Compound, Space group, Case, Theory, Mean dopant–neighbour distance over the 15 closest atoms [Å], per-atom volume change ΔV/V0 [%]
phi-AgIn2, I4/mcm, "Au substituting for In, 1 in 16", r2SCAN meta-GGA, 3.359, -0.904